1. Ba₃P₆O₆N₈ (#147), face: (0 0 1): a search for surface states (r2SCAN) calculated extent of occupied surface states into the band gap 0.00 eV
2. MgCaGeO₄ olivine: a search for surface states (r2SCAN) calculated extent of occupied surface states into the band gap 0.10 eV